When ordered Rb2PdSe1.5S0.5 in Cm is calculated with DFT-HSE06, the polycrystalline transverse sound velocity is 1.750 km/s and the elastic Debye temperature θD is 189.0 K.
We ran DFT-PBEsol on Na2YSbTe4 in P2/m and found that its polycrystalline transverse sound velocity is 1.879 km/s and its elastic Debye temperature θD is 198.2 K.
When ordered W0.5Mo0.5 in Cmmm is calculated with DFT-r2SCAN, the polycrystalline transverse sound velocity is 3.109 km/s and the elastic Debye temperature θD is 411.3 K.
We ran DFT-PBEsol on Sc2In3AlN6 in C2/m and found that its polycrystalline transverse sound velocity is 4.176 km/s and its elastic Debye temperature θD is 613.5 K.
When MgGaAlSeS2Te in P1 is calculated with PET-OMAD-S+D3(BJ) (machine-learned potential), the polycrystalline transverse sound velocity is 2.210 km/s and the elastic Debye temperature θD is 255.5 K.
When TiO2(B) in C2/m is calculated with DFT-PBEsol, the polycrystalline transverse sound velocity is 4.145 km/s and the elastic Debye temperature θD is 608.7 K. As measured, TiO2 (rutile, P42/mnm) has a transverse speed of sound of 5.137 km/s (single crystal, 298 K, Hill average from single-crystal constants, ultrasonic pulse) and a Debye temperature of 758 K (single crystal, calorimetric, low-temperature limit, helium range).
We ran PET-OMat-S (machine-learned potential) on intermetallic Ag2Pd2AuSn in P1 and found that its polycrystalline transverse sound velocity is 1.481 km/s and its elastic Debye temperature θD is 191.9 K.
We ran SevenNet-l3i5+D3(BJ) (machine-learned potential) on Lu3ScC2F4 in Cm and found that its polycrystalline transverse sound velocity is 2.164 km/s and its elastic Debye temperature θD is 298.5 K.